Relaxed structures from a DFT study of interstitial O near the interface of SiO2 on Si0.75Ge0.25(001) strained to Si

They can include metastable forms and reference structures, such as a clean host or a free molecule. Learned potentials proposed many of the starting structures, and made any amorphous part.

A periodic cell (Ge20H6O70Si113, charge -2), relaxed in r2SCAN:
209
Lattice="10.8886 0 0 0 10.8886 0 0.5327 0.1803 30.2467" pbc="T T T"
O 2.812 8.166 0.197
O 8.399 2.779 0.274
Si 3.941 9.362 0.534
Si 7.303 1.589 0.597
Si 4.468 4.128 0.597
Si 1.658 7.097 0.598
Si 1.337 1.277 0.72
Si 7.465 7.384 0.741
Si 9.168 9.101 0.717
Si 9.522 3.825 0.844
Si 2.839 5.403 1.816
Si 5.569 8.216 1.891
Si 5.724 2.737 1.981
Si 8.349 5.546 1.958
Si 0.103 8.205 1.973
Si 2.834 10.885 1.985
Si 8.272 10.86 2.007
Si 0.088 2.608 2.177
Si 4.224 6.779 3.225
Si 4.224 1.403 3.28
Si 1.536 4.073 3.309
Si 7.013 4.133 3.35
Si 9.705 6.824 3.38
Si 6.856 9.548 3.351
Si 1.464 9.562 3.355
Si 9.598 1.275 3.465
Si 2.878 8.166 4.631
Si 2.905 2.759 4.693
Si 8.318 2.754 4.749
Ge 0.156 5.414 4.741
Ge 5.535 5.428 4.703
Si 8.294 8.21 4.693
Ge 5.518 10.91 4.746
Ge 0.091 10.82 4.823
Ge 1.514 1.396 6.114
Ge 6.931 1.409 6.148
Si 4.201 4.08 6.146
Ge 1.543 6.839 6.117
Ge 6.938 6.837 6.108
Si 4.161 9.504 6.109
Si 9.668 4.059 6.153
Si 9.596 9.485 6.192
Si 11.018 2.727 7.536
Si 5.552 2.753 7.534
Si 2.871 5.448 7.528
Si 8.302 5.434 7.492
Si 5.541 8.193 7.503
Si 11.003 8.158 7.517
Si 2.84 10.874 7.502
Si 8.28 10.893 7.54
Si 4.177 1.381 8.852
Si 9.634 1.377 8.902
Si 1.509 4.072 8.88
Si 6.949 4.088 8.881
Si 4.2 6.837 8.896
Si 9.644 6.794 8.863
Si 1.475 9.52 8.872
Si 6.904 9.536 8.882
Si 8.287 8.165 10.206
Si 2.876 2.74 10.256
Si 8.294 2.754 10.281
Ge 5.567 5.441 10.277
Ge 10.994 5.407 10.258
Si 2.842 8.205 10.265
Ge 5.51 10.909 10.259
Ge 10.989 10.865 10.283
Si 9.585 9.479 11.633
Ge 1.522 1.38 11.672
Ge 6.878 1.422 11.691
Si 4.207 4.072 11.683
Si 9.645 4.072 11.698
Ge 1.5 6.798 11.665
Ge 6.965 6.838 11.687
Si 4.15 9.573 11.679
Si 11.029 2.729 13.045
Si 10.922 8.112 13.003
Si 5.54 8.239 12.992
Si 8.213 10.831 12.977
Si 2.896 5.434 13.062
Si 8.32 5.438 13.093
Si 2.842 10.912 13.132
Si 5.519 2.786 13.157
Si 9.595 1.298 14.245
Si 1.398 9.443 14.315
Si 1.538 4.069 14.415
Si 4.249 6.889 14.368
Si 6.862 9.537 14.418
Si 6.956 4.143 14.499
Si 9.63 6.81 14.497
Si 4.161 1.429 14.565
Si 10.875 10.761 15.592
Si 8.355 2.657 15.693
Si 2.781 8.162 15.695
Ge 11.07 5.423 15.827
Ge 5.745 5.745 15.845
Si 8.244 8.225 15.796
Ge 5.556 10.918 15.901
Si 2.994 2.978 15.963
O 1.039 0.882 16.342
Si 10.053 3.622 16.98
Si 7.273 1.17 17.143
Si 4.183 4.61 17.095
Si 1.789 6.595 17.139
Si 3.935 9.607 17.092
Si 9.389 9.762 17.087
Si 0.772 2.008 17.482
O 2.282 2.631 17.46
Ge 6.914 7.195 17.496
O 8.342 10.913 17.637
O 3.004 5.62 17.655
H 3.001 10.54 17.782
H 9.614 3.998 18.334
O 6.777 2.032 18.432
O 4.995 3.994 18.361
O 9.976 8.982 18.4
O 1.094 7.251 18.456
Si 5.313 8.575 18.625
O 11.137 1.248 18.805
Si 6.307 3.424 19.114
O 7.533 4.496 19.111
O 9.583 6.435 19.155
Si 10.61 7.705 19.185
Si 8.002 6.044 19.363
O 5.88 9.889 19.435
O 4.763 7.53 19.768
Si 10.901 1.264 20.418
O 5.863 3.133 20.613
O 10.97 8.182 20.678
O 9.338 1.222 20.836
O 0.715 2.623 20.906
O 7.742 6.356 20.935
O 4.675 0.822 21.045
Si 5.655 10.431 20.964
O 0.707 10.788 20.971
O 3.293 3.007 21.244
Si 4.577 7.681 21.387
Si 4.746 2.376 21.507
O 7.083 10.853 21.508
O 1.603 4.981 21.662
O 3.055 7.267 21.729
Si 10.925 9.48 21.666
Si 1.818 3.362 21.821
O 4.925 9.218 21.766
Si 8.574 0.327 22.006
O 9.382 9.792 22.008
O 5.557 6.704 22.206
Si 7.051 6.118 22.4
Si 2.354 6.081 22.586
O 7.028 4.558 22.812
O 5.241 2.575 23.025
O 0.861 9.158 23.005
O 1.579 2.81 23.31
O 8.55 1.066 23.38
O 3.505 5.259 23.358
O 7.795 6.956 23.559
O 1.373 6.705 23.694
Si 6.286 3.526 23.851
H 2.006 3.199 24.082
Si 0.714 8.09 24.21
O 10.064 7.785 24.499
O 7.254 2.643 24.725
O 5.428 4.464 24.864
Si 3.973 5.133 24.898
Si 8.645 7.181 24.925
O 7.299 10.649 25.035
Si 8.116 1.255 25.056
O 9.734 1.524 25.406
O 1.424 8.653 25.523
O 2.841 4.174 25.551
O 4.026 6.575 25.595
O 8.831 5.755 25.682
O 5.468 8.774 25.828
O 7.961 8.231 25.935
Si 6.923 9.481 26.083
H 2.879 10.637 26.094
O 0.863 2.711 26.423
Si 4.59 7.682 26.641
Si 2.219 9.469 26.681
O 7.831 1.459 26.802
Si 10.226 2.211 26.768
Si 2.101 3.598 26.874
O 9.486 3.613 27.184
Si 9.03 5.154 27.176
O 3.312 8.428 27.293
O 3.142 2.652 27.648
O 5.255 4.247 27.632
O 6.905 10.097 27.583
O 5.478 6.887 27.749
O 5.457 1.56 27.809
O 1.691 4.863 27.794
O 1.167 9.947 27.812
Si 6.897 0.806 27.929
O 10.198 6.04 27.917
O 10.399 1.156 28.013
O 7.643 5.335 27.99
Si 4.633 2.852 28.218
Si 6.069 5.485 28.297
Si 0.611 5.568 28.761
Si 11.07 10.789 28.772
O 7.465 1.124 29.42
O 9.975 9.752 29.399
O 1.367 6.789 29.505
H 7.753 7.297 29.554
O 5.044 10.353 29.598
O 4.52 3.127 29.817
O 10.998 4.496 29.859
O 5.837 5.393 29.918
H 2.454 2.432 30.045
O 0.964 0.414 30.09

A periodic cell (Ge20H6O70Si113), relaxed in r2SCAN:
209
Lattice="10.8886 0 0 0 10.8886 0 0.5327 0.1803 30.2467" pbc="T T T"
O 2.776 8.256 0.151
O 0.203 0.061 0.281
O 8.318 2.745 0.266
Si 1.633 7.165 0.599
Si 3.892 9.362 0.644
Si 9.89 9.905 0.611
Si 6.653 6.553 0.699
Si 1.25 1.207 0.781
Si 4.44 4.221 0.767
Si 7.252 1.631 0.853
Si 9.424 3.805 0.867
Si 2.813 5.519 1.885
Si 5.469 8.149 1.945
Si 2.826 0.036 2.045
Si 0.085 8.258 1.956
Si 8.369 0.043 2.096
Si 5.679 2.802 2.138
Si 8.21 5.42 2.054
Si 0.093 2.676 2.169
Si 1.523 4.114 3.326
Si 9.613 6.87 3.302
Si 6.931 9.497 3.29
Si 4.204 1.412 3.36
Si 4.143 6.825 3.37
Si 1.461 9.549 3.402
Si 9.651 1.351 3.548
Si 6.965 4.117 3.548
Si 2.87 2.78 4.737
Ge 0.095 5.458 4.696
Si 2.828 8.197 4.748
Si 8.285 8.2 4.718
Ge 5.553 10.864 4.711
Ge 5.503 5.476 4.81
Si 8.324 2.745 4.862
Ge 0.119 10.85 4.863
Si 4.182 9.525 6.146
Ge 1.519 1.412 6.172
Ge 6.924 1.357 6.179
Si 4.171 4.084 6.195
Si 9.674 4.101 6.189
Ge 1.478 6.828 6.151
Ge 6.941 6.864 6.171
Si 9.601 9.494 6.196
Si 5.545 2.736 7.544
Si 8.304 5.448 7.534
Si 5.541 8.21 7.549
Si 10.978 8.164 7.548
Si 2.862 10.893 7.535
Si 11.015 2.747 7.566
Si 2.832 5.445 7.557
Si 8.283 10.872 7.571
Si 4.186 1.386 8.891
Si 9.633 1.377 8.913
Si 1.504 4.068 8.922
Si 6.949 4.074 8.887
Si 4.189 6.832 8.906
Si 9.639 6.802 8.905
Si 1.483 9.52 8.876
Si 6.911 9.532 8.925
Si 8.283 8.158 10.245
Si 2.878 2.737 10.287
Si 8.294 2.744 10.29
Ge 5.562 5.427 10.274
Ge 10.991 5.406 10.284
Si 2.842 8.201 10.272
Ge 5.52 10.911 10.286
Ge 10.995 10.862 10.285
Si 9.598 9.474 11.646
Ge 1.527 1.361 11.684
Ge 6.894 1.415 11.707
Si 4.22 4.063 11.697
Si 9.647 4.056 11.707
Ge 1.511 6.791 11.671
Ge 6.963 6.811 11.698
Si 4.157 9.558 11.683
Si 11.03 2.708 13.047
Si 10.934 8.097 13.003
Si 5.544 8.219 12.99
Si 8.226 10.821 12.988
Si 2.908 5.428 13.061
Si 8.324 5.414 13.098
Si 2.851 10.89 13.134
Si 5.538 2.773 13.163
Si 9.603 1.282 14.26
Si 1.415 9.416 14.313
Si 1.551 4.048 14.393
Si 4.26 6.872 14.37
Si 6.875 9.51 14.41
Si 6.973 4.119 14.512
Si 9.646 6.784 14.486
Si 4.186 1.399 14.55
Si 10.899 10.738 15.585
Si 8.368 2.636 15.716
Si 2.797 8.142 15.696
Ge 11.087 5.393 15.807
Ge 5.765 5.729 15.834
Si 8.269 8.203 15.778
Si 3.033 2.965 15.915
Ge 5.569 10.883 15.893
O 1.089 0.861 16.294
Si 10.09 3.593 16.976
Si 7.286 1.122 17.14
Si 4.207 4.584 17.07
Si 1.811 6.554 17.114
Si 3.954 9.578 17.097
Si 9.416 9.731 17.078
Si 0.833 1.991 17.43
O 2.336 2.616 17.415
Ge 6.945 7.158 17.469
O 3.025 5.585 17.634
O 8.366 10.875 17.632
H 3.031 10.509 17.801
O 5.002 3.934 18.329
H 9.707 3.959 18.35
O 6.759 1.946 18.44
O 1.104 7.193 18.429
O 9.989 8.931 18.385
Si 5.356 8.533 18.603
O 0.359 1.224 18.765
O 7.557 4.412 19.015
Si 6.313 3.365 19.078
O 9.588 6.379 19.138
Si 10.621 7.641 19.151
Si 8.01 5.959 19.304
O 5.944 9.849 19.403
O 4.822 7.501 19.767
Si 10.936 1.245 20.351
O 5.876 3.112 20.595
O 11.012 8.116 20.64
O 9.338 1.207 20.657
O 4.632 0.799 20.931
O 0.687 2.598 20.929
O 7.702 6.201 20.876
Si 5.639 10.431 20.895
O 0.684 10.761 20.944
O 3.278 2.972 21.151
Si 4.722 2.34 21.427
Si 4.622 7.681 21.379
O 7.024 10.969 21.483
O 1.695 4.972 21.586
Si 10.881 9.433 21.577
O 3.09 7.293 21.711
O 4.958 9.227 21.739
Si 8.579 0.288 21.775
Si 1.834 3.357 21.77
O 9.297 9.724 21.764
O 5.602 6.731 22.231
Si 7.059 6.043 22.363
Si 2.365 6.101 22.531
O 6.918 4.505 22.855
O 5.152 2.512 22.976
O 0.689 9.17 22.992
O 8.726 0.994 23.199
O 1.637 2.871 23.296
O 3.507 5.38 23.422
O 7.966 6.817 23.438
O 1.242 6.671 23.519
Si 6.154 3.458 23.84
H 2.061 3.348 24.017
Si 0.668 8.042 24.144
O 10.076 7.747 24.647
Si 8.149 1.215 24.691
O 7.151 2.501 24.659
O 5.307 4.316 24.931
Si 8.637 7.087 24.888
Si 3.996 5.262 24.953
O 7.4 10.783 25.229
O 1.605 8.536 25.336
O 9.456 1.674 25.528
O 2.75 4.461 25.649
O 4.337 6.685 25.628
O 8.818 5.638 25.651
O 7.746 8.034 25.797
H 2.656 10.671 26.23
O 5.67 9.041 26.265
Si 7.394 9.576 26.378
O 0.821 2.791 26.465
Si 2.092 9.376 26.63
Si 4.713 7.862 26.726
Si 10.202 2.251 26.817
O 9.105 9.739 26.831
Si 2.084 3.688 26.899
Si 9.057 5.165 27.169
O 9.392 3.585 27.329
O 3.288 8.456 27.28
O 3.224 2.755 27.559
O 0.807 9.652 27.593
O 5.409 4.287 27.788
O 10.268 6.054 27.819
O 6.997 10.317 27.839
O 10.292 1.031 27.888
Si 10.189 10.256 27.863
O 1.701 4.795 28.004
O 7.717 5.489 28.046
O 5.426 6.966 27.957
O 5.41 1.596 28.129
Si 4.614 2.966 28.318
Si 6.154 5.601 28.329
Si 6.138 0.31 28.81
Si 0.58 5.611 28.806
O 9.804 9.744 29.398
O 1.345 6.837 29.528
O 5.027 10.294 29.589
H 2.296 2.047 29.816
H 7.816 7.362 29.765
O 7.125 0.981 29.9
O 4.374 3.393 29.885
O 10.82 4.64 29.917
O 6.071 5.538 30.098

A periodic cell (Ge20H6O70Si113), relaxed in r2SCAN:
209
Lattice="10.8886 0 0 0 10.8886 0 0.5327 0.1803 30.2467" pbc="T T T"
O 0.741 10.597 0.131
O 2.855 8.17 0.207
O 8.328 2.708 0.261
Si 4.42 4.155 0.649
Si 1.684 7.091 0.65
Si 3.998 9.271 0.68
Si 1.436 1.074 0.78
Si 7.273 1.548 0.776
Si 9.488 3.735 0.824
Si 7.502 7.297 0.844
Si 9.175 9.011 0.882
Si 2.845 5.412 1.894
Si 8.396 5.456 2.032
Si 5.632 8.151 1.986
Si 0.131 2.526 2.104
Si 5.707 2.766 2.051
Si 0.147 8.158 2.071
Si 8.317 10.831 2.116
Si 2.97 10.86 2.104
Si 1.538 4.008 3.313
Si 4.238 6.755 3.309
Si 4.308 1.394 3.395
Si 7.033 4.112 3.426
Si 9.755 6.747 3.447
Si 1.53 9.516 3.419
Si 6.896 9.521 3.44
Si 9.674 1.259 3.507
Si 2.917 2.733 4.737
Si 2.917 8.136 4.718
Si 8.341 8.154 4.742
Si 8.362 2.72 4.79
Ge 0.196 5.341 4.795
Ge 5.574 5.417 4.772
Ge 5.579 10.882 4.843
Ge 0.16 10.806 4.865
Ge 1.554 1.376 6.176
Ge 6.997 1.383 6.211
Si 9.696 4.022 6.208
Si 4.226 4.056 6.182
Ge 1.576 6.786 6.164
Ge 6.977 6.817 6.172
Si 4.197 9.482 6.179
Si 9.649 9.456 6.213
Si 8.337 5.405 7.539
Si 0.15 8.124 7.547
Si 0.159 2.697 7.586
Si 5.589 2.732 7.565
Si 2.909 5.417 7.577
Si 5.579 8.171 7.557
Si 2.876 10.854 7.556
Si 8.34 10.858 7.582
Si 9.675 1.347 8.948
Si 4.216 1.364 8.886
Si 1.541 4.047 8.918
Si 6.979 4.066 8.918
Si 4.237 6.812 8.936
Si 9.678 6.772 8.898
Si 1.506 9.492 8.904
Si 6.946 9.516 8.918
Si 8.319 8.142 10.236
Si 2.91 2.719 10.287
Si 8.328 2.73 10.309
Ge 5.603 5.421 10.311
Ge 11.028 5.386 10.287
Si 2.876 8.184 10.293
Ge 11.027 10.836 10.319
Ge 5.55 10.894 10.284
Ge 1.556 1.358 11.698
Ge 6.91 1.406 11.713
Si 4.239 4.055 11.705
Si 9.676 4.053 11.72
Ge 1.531 6.781 11.685
Ge 6.998 6.819 11.716
Si 9.611 9.458 11.657
Si 4.184 9.558 11.696
Si 10.945 8.088 13.012
Si 5.573 8.229 13.008
Si 8.238 10.813 12.993
Si 11.056 2.708 13.061
Si 2.927 5.419 13.074
Si 8.354 5.421 13.113
Si 2.877 10.894 13.15
Si 5.557 2.773 13.17
Si 9.612 1.283 14.257
Si 1.418 9.423 14.311
Si 1.565 4.056 14.418
Si 4.276 6.878 14.372
Si 6.891 9.527 14.437
Si 6.988 4.128 14.514
Si 9.659 6.796 14.512
Si 4.201 1.418 14.565
Si 10.908 10.752 15.586
Si 8.382 2.645 15.712
Si 2.792 8.141 15.684
Ge 11.1 5.41 15.83
Ge 5.782 5.744 15.841
Si 8.288 8.226 15.81
Si 3.045 2.978 15.942
Ge 5.588 10.917 15.912
O 1.095 0.904 16.264
Si 10.086 3.615 16.988
Si 4.216 4.613 17.08
Si 1.815 6.576 17.14
Si 3.933 9.608 17.05
Si 9.432 9.766 17.105
Si 7.304 1.163 17.168
Si 0.832 2.01 17.42
O 2.34 2.623 17.442
Ge 6.94 7.193 17.492
O 3.035 5.611 17.658
O 8.375 10.906 17.664
H 3.01 10.525 17.775
O 5.032 3.988 18.341
H 9.664 3.976 18.355
O 10.007 8.983 18.429
O 6.818 2.024 18.469
O 1.11 7.221 18.46
Si 5.298 8.56 18.562
O 0.337 1.194 18.726
Si 6.333 3.43 19.109
O 7.56 4.499 19.155
O 9.589 6.442 19.213
Si 10.638 7.692 19.189
Si 8.003 6.06 19.377
O 5.836 9.893 19.376
O 4.722 7.539 19.721
Si 10.905 1.254 20.303
O 9.306 1.166 20.614
O 5.84 3.16 20.609
O 11.034 8.176 20.682
O 0.616 2.642 20.846
O 7.697 6.396 20.95
Si 5.573 10.442 20.88
O 4.63 0.856 20.988
O 0.705 10.823 20.954
O 3.212 3.03 21.147
Si 4.496 7.714 21.321
Si 4.668 2.414 21.426
O 7.019 10.824 21.448
O 1.526 5.005 21.591
Si 10.947 9.494 21.621
Si 8.548 0.275 21.748
Si 1.739 3.386 21.731
O 2.973 7.3 21.663
O 4.83 9.256 21.705
O 9.373 9.78 21.905
O 5.464 6.757 22.182
Si 6.963 6.205 22.388
Si 2.265 6.116 22.505
O 6.92 4.65 22.856
O 5.101 2.638 22.971
O 0.842 9.239 23.003
O 8.556 1.097 23.122
O 1.513 2.847 23.236
O 3.412 5.302 23.309
O 1.282 6.735 23.621
O 7.658 7.08 23.563
Si 6.107 3.604 23.801
H 1.971 3.263 23.974
Si 0.658 8.125 24.157
O 9.989 7.882 24.393
Si 8.004 1.331 24.607
O 7.087 2.654 24.647
O 5.266 4.457 24.887
Si 3.845 5.204 24.854
Si 8.558 7.37 24.875
O 7.161 10.926 25.133
O 9.33 1.681 25.451
O 2.676 4.291 25.522
O 3.991 6.663 25.516
O 1.349 8.608 25.519
O 8.712 5.998 25.721
O 7.966 8.52 25.85
O 5.441 8.881 25.911
Si 6.859 9.666 26.121
H 2.753 10.637 26.074
O 0.745 2.725 26.425
Si 4.547 7.713 26.619
Si 10.063 2.419 26.665
Si 2.135 9.443 26.659
Si 2.01 3.641 26.846
O 9.342 3.804 27.05
Si 8.964 5.369 27.184
O 3.273 8.456 27.284
O 3.12 2.71 27.547
O 6.876 10.251 27.632
O 5.342 4.168 27.671
O 5.383 6.858 27.722
O 9.818 1.205 27.761
O 1.604 4.862 27.808
O 1.106 9.893 27.823
O 10.188 6.157 27.925
O 7.611 5.482 28.048
O 5.314 1.477 28.059
Si 4.548 2.88 28.277
Si 6.027 5.495 28.327
Si 6.132 0.258 28.755
Si 0.562 5.604 28.792
O 10.787 1.233 28.851
Si 11.238 10.539 29.076
O 10.033 9.571 29.538
O 1.384 6.765 29.561
H 7.783 7.286 29.645
O 5.121 10.184 29.582
O 7.224 0.932 29.725
O 4.335 3.222 29.849
O 10.868 4.502 29.81
H 2.422 2.035 29.873
O 5.775 5.411 29.936

A periodic cell (Ge20H6O70Si113, charge -1, net moment 1 μB), relaxed in r2SCAN:
209
Lattice="10.8886 0 0 0 10.8886 0 0.5327 0.1803 30.2467" pbc="T T T"
O 2.8 8.165 0.227
O 8.408 2.772 0.278
Si 7.303 1.586 0.584
Si 4.463 4.13 0.577
Si 1.639 7.079 0.596
Si 3.931 9.325 0.57
Si 1.33 1.269 0.68
Si 7.454 7.384 0.721
Si 9.157 9.102 0.693
Si 9.529 3.823 0.825
Si 2.836 5.394 1.813
Si 5.586 8.191 1.946
Si 2.814 0.028 2.016
Si 5.722 2.74 1.964
Si 8.341 5.542 1.963
Si 0.083 8.2 1.963
Si 8.27 10.856 1.999
Si 0.103 2.605 2.175
Si 4.204 6.763 3.234
Si 4.24 1.412 3.284
Si 1.539 4.07 3.311
Si 7.01 4.124 3.341
Si 1.457 9.543 3.344
Si 9.601 1.272 3.447
Si 9.698 6.82 3.381
Si 6.867 9.558 3.367
Si 2.869 8.157 4.648
Si 8.318 2.749 4.749
Si 2.904 2.758 4.704
Ge 0.153 5.41 4.743
Ge 5.547 5.425 4.711
Si 8.299 8.204 4.708
Ge 0.094 10.829 4.822
Ge 5.519 10.912 4.76
Ge 1.517 1.393 6.12
Ge 1.536 6.829 6.127
Ge 6.939 6.836 6.117
Si 4.159 9.502 6.113
Ge 6.936 1.408 6.154
Si 4.204 4.08 6.15
Si 9.667 4.055 6.152
Si 9.606 9.485 6.194
Si 11.016 2.725 7.543
Si 5.557 2.754 7.542
Si 2.872 5.444 7.537
Si 8.304 5.429 7.501
Si 5.539 8.191 7.511
Si 11.005 8.155 7.528
Si 2.841 10.871 7.512
Si 8.286 10.893 7.546
Si 4.18 1.381 8.856
Si 9.635 1.376 8.91
Si 1.51 4.069 8.885
Si 6.951 4.087 8.89
Si 4.201 6.835 8.904
Si 9.645 6.792 8.87
Si 1.477 9.518 8.881
Si 6.907 9.534 8.884
Si 8.286 8.163 10.213
Si 2.877 2.738 10.264
Si 8.295 2.752 10.291
Ge 5.569 5.441 10.286
Ge 10.996 5.405 10.266
Si 2.843 8.203 10.274
Ge 5.513 10.909 10.264
Ge 10.991 10.864 10.291
Si 9.585 9.477 11.638
Ge 1.524 1.379 11.68
Ge 6.878 1.421 11.697
Si 4.208 4.071 11.689
Si 9.647 4.071 11.706
Ge 1.502 6.796 11.673
Ge 6.966 6.837 11.696
Si 4.153 9.572 11.684
Si 10.922 8.11 13.008
Si 5.542 8.239 12.999
Si 8.213 10.829 12.981
Si 11.031 2.728 13.052
Si 2.898 5.432 13.069
Si 8.322 5.438 13.1
Si 2.845 10.911 13.138
Si 5.52 2.786 13.164
Si 9.594 1.297 14.248
Si 1.4 9.441 14.318
Si 1.54 4.068 14.423
Si 4.25 6.887 14.374
Si 6.864 9.537 14.425
Si 6.957 4.143 14.505
Si 9.632 6.809 14.504
Si 4.162 1.428 14.571
Si 10.877 10.761 15.594
Si 8.357 2.656 15.696
Si 2.782 8.16 15.698
Ge 11.071 5.423 15.834
Si 8.248 8.227 15.802
Ge 5.748 5.745 15.852
Ge 5.557 10.918 15.906
Si 2.997 2.977 15.971
O 1.042 0.892 16.327
Si 10.054 3.621 16.986
Si 7.274 1.171 17.149
Si 4.186 4.61 17.103
Si 1.79 6.596 17.147
Si 3.933 9.608 17.093
Si 9.394 9.765 17.095
Si 0.773 2.004 17.482
O 2.283 2.628 17.464
Ge 6.918 7.197 17.499
O 8.343 10.914 17.639
O 3.006 5.621 17.657
H 2.996 10.543 17.775
H 9.611 3.999 18.337
O 6.78 2.036 18.432
O 4.999 3.997 18.367
O 9.979 8.984 18.406
O 1.097 7.254 18.46
Si 5.312 8.577 18.625
O 11.135 1.228 18.793
Si 6.311 3.427 19.12
O 7.537 4.499 19.115
O 9.586 6.437 19.157
Si 10.613 7.707 19.193
Si 8.006 6.047 19.366
O 5.873 9.894 19.43
O 4.763 7.53 19.764
Si 10.904 1.259 20.408
O 5.87 3.132 20.619
O 10.971 8.183 20.686
O 9.342 1.22 20.829
O 0.72 2.623 20.878
O 7.74 6.368 20.935
Si 5.655 10.432 20.963
O 0.713 10.789 20.971
O 4.678 0.824 21.051
O 3.296 3.01 21.239
Si 4.573 7.682 21.383
Si 4.747 2.379 21.508
O 7.088 10.844 21.501
O 1.602 4.981 21.64
O 3.049 7.272 21.721
Si 10.931 9.484 21.671
Si 1.815 3.363 21.801
O 4.925 9.218 21.763
Si 8.575 0.328 21.997
O 9.391 9.799 22.021
O 5.55 6.704 22.204
Si 7.047 6.127 22.397
Si 2.347 6.081 22.568
O 7.033 4.566 22.811
O 5.239 2.584 23.028
O 0.867 9.161 23.011
O 1.563 2.815 23.29
O 3.499 5.261 23.344
O 8.536 1.079 23.368
O 7.784 6.969 23.56
O 1.362 6.695 23.679
Si 6.286 3.537 23.845
H 2.004 3.194 24.058
Si 0.712 8.08 24.202
O 10.062 7.787 24.499
O 7.251 2.656 24.729
O 5.429 4.48 24.859
Si 3.971 5.139 24.879
Si 8.639 7.191 24.92
Si 8.114 1.266 25.034
O 7.298 10.66 25.038
O 9.732 1.526 25.395
O 2.846 4.175 25.54
O 1.426 8.623 25.526
O 4.012 6.579 25.588
O 8.821 5.762 25.679
O 5.469 8.776 25.819
O 7.963 8.241 25.94
Si 6.921 9.487 26.076
H 2.864 10.633 26.072
O 0.863 2.708 26.415
Si 4.588 7.683 26.625
Si 2.217 9.46 26.664
O 7.837 1.475 26.797
Si 10.224 2.214 26.753
Si 2.103 3.596 26.853
O 9.493 3.619 27.183
Si 9.028 5.157 27.165
O 3.325 8.442 27.296
O 3.143 2.649 27.635
O 5.266 4.239 27.626
O 6.886 10.104 27.583
O 5.475 6.886 27.738
O 5.453 1.548 27.831
O 1.695 4.857 27.785
O 1.171 9.94 27.806
Si 6.908 0.816 27.912
O 10.196 6.045 27.912
O 10.4 1.159 28.005
O 7.648 5.337 27.998
Si 4.631 2.852 28.205
Si 6.071 5.485 28.281
Si 0.613 5.567 28.739
Si 11.063 10.783 28.748
O 7.474 1.116 29.413
O 9.964 9.749 29.38
O 1.371 6.786 29.494
H 7.713 7.298 29.541
O 5.067 10.378 29.698
O 4.502 3.13 29.809
O 11.004 4.502 29.852
O 5.829 5.398 29.907
H 2.448 2.41 29.996
O 0.95 0.394 30.087
